According to r²SCAN, an O atom (bonded to 3 In and 1 Zn; 2.75 Å from the defect) at an O vacancy holding one H (charge -1; as H on metal; the missing O was bonded to 1 In, 1 Ga and 2 Zn; nearest metals Zn at 1.8 Å, Zn at 1.9 Å, Ga at 2.1 Å, In at 2.4 Å and In at 3.4 Å) in amorphous In-Ga-Zn oxide (In:Ga:Zn = 2:3:1) (remark: not checked against measurements; a learned potential made the glass; metals trap two of the electrons, and in HSE06 such forms are almost never as stable as charge +1; without the cell's charged background, about 0.2 eV higher per unit of positive charge; with the core hole its sign may differ) has an O 1s binding energy shift in the initial-state approximation, relative to the O mean in the pristine film of -0.04 eV and an O 1s binding energy shift in the initial-state approximation, relative to the same atom without the defect of 0.13 eV.
At the r²SCAN level, an O atom (bonded to 2 In, 1 Ga and 1 Zn; 3.55 Å from the defect) at interstitial H (charge -1; as H on metal; nearest metals Ga at 1.7 Å, In at 2.1 Å, In at 2.1 Å, In at 2.9 Å and Ga at 3.2 Å) in amorphous 3:2:1 indium-gallium-zinc oxide (remark: not checked against measurements; a learned potential made the glass; usually not the lowest form at this charge; without the cell's charged background, about 0.2 eV higher per unit of positive charge; with the core hole its sign may differ) shows an O 1s binding energy shift in the initial-state approximation, relative to the O mean in the pristine film of -0.03 eV and an O 1s binding energy shift in the initial-state approximation, relative to the same atom without the defect of -0.19 eV.
According to r²SCAN, an O atom (bonded to 1 In, 1 Ga and 1 Zn; 2.78 Å from the defect) at an O vacancy with one H 3.4 Å away (charge -1; as H on metal; the missing O was bonded to 1 Ga and 3 Zn; the metals nearest to the vacant site are Zn at 1.5 Å, Ga at 1.6 Å, Zn at 2.8 Å, Zn at 3.3 Å and Zn at 3.4 Å) in amorphous 1:1:2 indium-gallium-zinc oxide (remark: not checked against measurements; a learned potential made the glass; metals trap two of the electrons, and in HSE06 such forms are almost never as stable as charge +1; without the cell's charged background, about 0.2 eV higher per unit of positive charge; with the core hole its sign may differ) has an O 1s binding energy shift in the initial-state approximation, relative to the O mean in the pristine film of -0.11 eV and an O 1s binding energy shift in the initial-state approximation, relative to the same atom without the defect of 0.28 eV.
According to r²SCAN, an O atom (bonded to 3 In and 1 Ga; to 2 In and 1 Ga without the defect; 2.48 Å from the defect) at an O vacancy with one H 2.2 Å away (charge -1; as H on metal; the missing O was bonded to 2 Ga and 1 Zn; the metals nearest to the vacant site are Ga at 1.6 Å, Ga at 1.6 Å, Zn at 2.1 Å, Ga at 3.2 Å and Zn at 3.4 Å) in amorphous InGaZnO4 (cooled at 3 K/ps) (remark: not checked against measurements; a learned potential made the glass; metals trap two of the electrons, and in HSE06 such forms are almost never as stable as charge +1; without the cell's charged background, about 0.2 eV higher per unit of positive charge; with the core hole its sign may differ) has an O 1s binding energy shift in the initial-state approximation, relative to the O mean in the pristine film of 0.10 eV and an O 1s binding energy shift in the initial-state approximation, relative to the same atom without the defect of 0.04 eV.
According to r²SCAN, an O atom (of a hydroxyl; neighbours Ga at 1.92 Å (which has 5 O), In at 2.12 Å (5 O); H at 0.968 Å; 0.97 Å from the defect) at an O vacancy holding two H (charge +2; as one H on metal and a hydroxyl; the missing O was bonded to 3 Ga; nearest metals Ga at 1.9 Å, Ga at 1.9 Å, Ga at 3.1 Å, Ga at 3.8 Å and Ga at 3.9 Å) in amorphous oxide of In and Ga in the atomic ratio 1:5 (remark: not checked against measurements; a learned potential made the glass; without the cell's charged background, about 0.2 eV higher per unit of positive charge; with the core hole its sign may differ) has an O 1s binding energy shift in the initial-state approximation, relative to the O mean in the pristine film of 1.31 eV and an O 1s binding energy shift in the initial-state approximation, relative to the same atom without the defect of 1.79 eV.
According to r²SCAN, an O atom (bonded to 3 Ga; 3.93 Å from the defect) at an O vacancy (charge 0; the missing O was bonded to 2 Ga and 1 Zn; nearest metals Ga at 1.4 Å, Ga at 1.7 Å, Zn at 2.1 Å, Ga at 3.5 Å and Ga at 3.8 Å) in amorphous Ga-Zn oxide (Ga:Zn = 2:1) (remark: not checked against measurements; a learned potential made the glass; with the core hole its sign may differ) has an O 1s binding energy shift in the initial-state approximation, relative to the O mean in the pristine film of 0.32 eV and an O 1s binding energy shift in the initial-state approximation, relative to the same atom without the defect of -0.06 eV.
According to r²SCAN, an O atom (bonded to 3 In and 1 Zn; 2.70 Å from the defect) at an O vacancy holding one H (charge +1; as H on metal; the missing O was bonded to 5 Zn; nearest metals Zn at 1.9 Å, Zn at 2.0 Å, Zn at 2.1 Å, Zn at 2.4 Å and Zn at 2.5 Å) in amorphous In-Zn oxide (In:Zn = 1:2) (remark: not checked against measurements; a learned potential made the glass; without the cell's charged background, about 0.2 eV higher per unit of positive charge; with the core hole its sign may differ) has an O 1s binding energy shift in the initial-state approximation, relative to the O mean in the pristine film of 0.17 eV and an O 1s binding energy shift in the initial-state approximation, relative to the same atom without the defect of -0.07 eV.
At the r²SCAN level, an O atom (bonded to 4 In; 3.22 Å from the defect) at interstitial H (charge -1; as a hydroxyl; nearest metals Zn at 2.5 Å, In at 2.5 Å, Zn at 2.5 Å, In at 2.9 Å and Zn at 3.1 Å) in amorphous oxide of In and Zn in the atomic ratio 2:1 (remark: not checked against measurements; a learned potential made the glass; it may ionize in a larger cell; metals trap two of the electrons, and in HSE06 such forms are almost never as stable as charge +1; without the cell's charged background, about 0.2 eV higher per unit of positive charge; with the core hole its sign may differ) shows an O 1s binding energy shift in the initial-state approximation, relative to the O mean in the pristine film of -0.53 eV and an O 1s binding energy shift in the initial-state approximation, relative to the same atom without the defect of 0.35 eV.
According to r²SCAN, an O atom (bonded to 3 Ga; 3.92 Å from the defect) at interstitial H (charge -1; as a hydroxyl; nearest metals Ga at 2.3 Å, Ga at 2.5 Å, Ga at 2.7 Å, Ga at 2.8 Å and Ga at 3.0 Å) in amorphous Ga2O3 (a-Ga2O3) (remark: not checked against measurements; a learned potential made the glass; metals trap two of the electrons; includes a lasting rearrangement of the glass; without the cell's charged background, about 0.2 eV higher per unit of positive charge; with the core hole its sign may differ) has an O 1s binding energy shift in the initial-state approximation, relative to the O mean in the pristine film of -0.01 eV and an O 1s binding energy shift in the initial-state approximation, relative to the same atom without the defect of -0.03 eV.
According to r²SCAN, an O atom (bonded to 3 In; 3.35 Å from the defect) at interstitial H (charge -1; as H on metal; nearest metals In at 1.9 Å, In at 2.0 Å, Zn at 2.5 Å, In at 3.0 Å and In at 3.6 Å) in amorphous 10:1:1 indium-gallium-zinc oxide (remark: not checked against measurements; a learned potential made the glass; usually not the lowest form at this charge; without the cell's charged background, about 0.2 eV higher per unit of positive charge; with the core hole its sign may differ) has an O 1s binding energy shift in the initial-state approximation, relative to the O mean in the pristine film of -0.22 eV and an O 1s binding energy shift in the initial-state approximation, relative to the same atom without the defect of -0.17 eV.
At the r²SCAN level, an O atom (bonded to 1 In and 2 Ga; 2.91 Å from the defect) at interstitial H (charge -1; as a hydroxyl; nearest metals Ga at 2.5 Å, Ga at 2.6 Å, In at 2.8 Å, In at 3.0 Å and In at 3.1 Å) in amorphous In-Ga oxide (In:Ga = 1:2) (remark: not checked against measurements; a learned potential made the glass; metals trap two of the electrons, and in HSE06 such forms are almost never as stable as charge +1; includes a lasting rearrangement of the glass; without the cell's charged background, about 0.2 eV higher per unit of positive charge; with the core hole its sign may differ) shows an O 1s binding energy shift in the initial-state approximation, relative to the O mean in the pristine film of -0.34 eV and an O 1s binding energy shift in the initial-state approximation, relative to the same atom without the defect of -0.24 eV.
According to r²SCAN, an O atom (bonded to 1 In, 1 Ga and 1 Zn; 2.92 Å from the defect) at an O vacancy holding two H (charge +2; as one H on metal and a hydroxyl; the missing O was bonded to 2 Ga and 1 Zn; nearest metals Ga at 1.7 Å, Zn at 2.1 Å, Ga at 2.9 Å, Ga at 3.1 Å and Zn at 3.3 Å) in amorphous 1:2:1 indium-gallium-zinc oxide (remark: not checked against measurements; a learned potential made the glass; includes a lasting rearrangement of the glass; without the cell's charged background, about 0.2 eV higher per unit of positive charge; with the core hole its sign may differ) has an O 1s binding energy shift in the initial-state approximation, relative to the O mean in the pristine film of 0.29 eV and an O 1s binding energy shift in the initial-state approximation, relative to the same atom without the defect of -0.07 eV.
According to r²SCAN, an O atom (bonded to 1 Ga and 2 Zn; 3.71 Å from the defect) at interstitial H (charge -1; as a hydroxyl; nearest metals Ga at 2.5 Å, Zn at 2.6 Å, Ga at 2.7 Å, Zn at 2.7 Å and Zn at 2.7 Å) in amorphous oxide of Ga and Zn in the atomic ratio 1:2 (remark: not checked against measurements; a learned potential made the glass; metals trap two of the electrons, and in HSE06 such forms are almost never as stable as charge +1; without the cell's charged background, about 0.2 eV higher per unit of positive charge; with the core hole its sign may differ) has an O 1s binding energy shift in the initial-state approximation, relative to the O mean in the pristine film of -0.51 eV and an O 1s binding energy shift in the initial-state approximation, relative to the same atom without the defect of 0.04 eV.
At the r²SCAN level, an O atom (bonded to 3 In and 1 Zn; 2.92 Å from the defect) at interstitial H (charge +1; as a hydroxyl; nearest metals Zn at 2.3 Å, Zn at 2.5 Å, In at 2.8 Å, In at 2.8 Å and In at 3.0 Å) in amorphous oxide of In and Zn in the atomic ratio 1:3 (remark: not checked against measurements; a learned potential made the glass; includes a lasting rearrangement of the glass; without the cell's charged background, about 0.2 eV higher per unit of positive charge; with the core hole its sign may differ) shows an O 1s binding energy shift in the initial-state approximation, relative to the O mean in the pristine film of 0.24 eV and an O 1s binding energy shift in the initial-state approximation, relative to the same atom without the defect of 0.15 eV.
According to r²SCAN, an O atom (bonded to 2 Ga and 2 Zn; to 2 Ga and 1 Zn without the defect; 2.78 Å from the defect) at interstitial H (charge -1; as H on metal; nearest metals Zn at 1.7 Å, Zn at 1.8 Å, Ga at 3.0 Å, Ga at 3.1 Å and Ga at 3.1 Å) in amorphous oxide of Ga and Zn in the atomic ratio 1:1 (remark: not checked against measurements; a learned potential made the glass; usually not the lowest form at this charge; without the cell's charged background, about 0.2 eV higher per unit of positive charge; with the core hole its sign may differ) has an O 1s binding energy shift in the initial-state approximation, relative to the O mean in the pristine film of -0.53 eV and an O 1s binding energy shift in the initial-state approximation, relative to the same atom without the defect of -0.46 eV.
According to r²SCAN, an O atom (neighbours Ga at 1.87 Å (which has 5 O), In at 2.06 Å (5 O), In at 2.13 Å (6 O); 2.66 Å from the defect) at an O vacancy holding one H (charge -1; as H on metal; the missing O was bonded to 2 Ga and 1 Zn; nearest metals Zn at 1.6 Å, Ga at 1.7 Å, Ga at 1.9 Å, Ga at 3.2 Å and Ga at 3.2 Å) in amorphous In-Ga-Zn oxide (In:Ga:Zn = 1:4:1) (remark: not checked against measurements; a learned potential made the glass; metals trap two of the electrons, and in HSE06 such forms are almost never as stable as charge +1; without the cell's charged background, about 0.2 eV higher per unit of positive charge; with the core hole its sign may differ) has an O 1s binding energy shift in the initial-state approximation, relative to the O mean in the pristine film of -0.56 eV and an O 1s binding energy shift in the initial-state approximation, relative to the same atom without the defect of -0.68 eV.